When [Y(C₆H₄O₇)(H₂O)₅]⁻(aq) (dodecahedral, singlet, ligand bound by 1 alcohol O and 2 carboxyl O; ligand, in any protonation state: citrate) is calculated with ωB97M-V/SMD//B3LYP-D4 with no outer waters, the intrinsic atomic orbital (IAO) charge of the Y atom is 1.36 e, the IAO charge on the 2-hydroxypropane-1,2,3-tricarboxylate ligand is -3.05 e, the mean net charge per inner-sphere water molecule in the intrinsic atomic orbital basis is 0.14 e and the net atomic charge of the most positive H from IAO population analysis is 0.430 e.